Computed values

When C8H24Ge4MnN2S10 (I-4) is calculated with r²SCAN+rVV10, the hole effective mass m_h* in the (001) plane is 9.2 m0.

When calcium uranium phosphide (CaU₃P₄) (Cmmm) is calculated with r²SCAN, the magnetization M is 0.94 Bohr magnetons per atom.